{"formula": "hcp Pt", "sg": "No. 194", "xc": "SevenNet-0 (machine-learned potential)", "remark": "without LO-TO splitting", "highest zone-center phonon [cm-1]": 121}
{"formula": "Ta2O5", "sg": "No. 65", "case": "under an applied pressure of 3 GPa", "xc": "DFT-PBEsol", "remark": "without LO-TO splitting", "highest zone-center phonon [cm-1]": 877}
{"formula": "TaIrAl", "sg": "No. 74", "xc": "hybrid DFT (HSE06)", "remark": "without LO-TO splitting", "highest zone-center phonon [cm-1]": 544}
{"formula": "CuAu-ordered CuAlSe2", "xc": "DFT-PBEsol", "remark": "without LO-TO splitting", "highest zone-center phonon [cm-1]": 383}
{"formula": "VTaP2", "sg": "No. 44", "xc": "DFT-PBEsol", "remark": "without LO-TO splitting", "highest zone-center phonon [cm-1]": 409}
{"formula": "AgCd2InSe2S2", "sg": "No. 42", "xc": "DFT (r2SCAN)", "remark": "without LO-TO splitting", "highest zone-center phonon [cm-1]": 298}
{"formula": "Li2BeZnSb2", "sg": "No. 115", "xc": "DFT-PBEsol", "remark": "without LO-TO splitting", "highest zone-center phonon [cm-1]": 416}
{"formula": "GaAlSSe2", "sg": "No. 9", "case": "(001) biaxial strain, ε_∥ = -4.5%, ε_⊥ = 0", "xc": "hybrid DFT (HSE06)", "remark": "without LO-TO splitting", "highest zone-center phonon [cm-1]": 504}